Ti3La/a-Al2O3 / r²SCAN (remark: a learned potential made the glass; this method failed a lab check: effective work function on HfO₂) / effective work function: 3.46 eV
Bi2O2Se(103)/Bi2TeO6(111) heterointerface / r2SCAN+rVV10 with HSE06 band edges / valence band step from Bi2TeO6 to Bi2O2Se: 1.64 eV / conduction band step from Bi2TeO6 to Bi2O2Se: -0.375 eV
SiGe (Ge fraction 0.03125)/SiSn (Sn fraction 0.0625) heterojunction (substrate: Si(001)) / HSE06 with spin–orbit coupling / conduction band step from Si0.96875Ge0.03125 to Si0.9375Sn0.0625: -0.0275 eV / valence band step from Si0.9375Sn0.0625 to Si0.96875Ge0.03125: -0.224 eV / calculated Eg(Si0.96875Ge0.03125): 1.10 eV / calculated Eg(Si0.9375Sn0.0625): 0.846 eV
Sb(0001) on SiC(110) (F-43m) / r2SCAN+rVV10 (remark: this method failed a lab check: work of separation) / work of separation W_sep: 1.27 J m-2
Tm(0001) on TiSi2(001) (Fddd) / r2SCAN+rVV10 / work of separation W_sep: 3.13 J m-2 / shortest film–substrate distance: 2.68 angstrom / Φ(Tm) − Φ(TiSi2): -0.268 eV
Pd3P2S8(0001) on CaF2(111) / r2SCAN+rVV10 / work of separation W_sep: 0.0878 J m-2 / shortest film–substrate distance: 2.92 angstrom / interface dipole: -0.00242 eV
MoSe2/GaSe vdW heterojunction / r2SCAN+rVV10 / interlayer adhesion energy: 14.4 meV/Å^2 / interlayer distance: 3.53 angstrom / interface dipole: 0.0365 eV
NaCl(100) on InGaP2(001) [zincblende (100)] / r2SCAN+rVV10 / work of separation W_sep: 0.518 J m-2 / shortest film–substrate distance: 2.96 angstrom / interface dipole: -1.21 eV